Formula, Symmetry, Theory, Volume [Å³/atom]
orthorhombic BaInAgSSe2, No. 63, r²SCAN, 25
tetragonal RbNa2ReO4, No. 82, r²SCAN, 17
tetragonal ordered TiRu2Sn0.5Ge0.5, No. 123, PET-MAD-S 1.6 (machine-learned potential), 15
HfTiZr2Co2Si4, C222, HSE, 16
orthorhombic In2GaBP4, No. 25, HSE, 20
tetragonal CaMgZn2Al, No. 119, GGA-PBEsol, 20
Hf3TiTa4Si4, Amm2, PET-OMAD-S (machine-learned potential), 17
IrBi2, C2/m, GGA-PBEsol, 25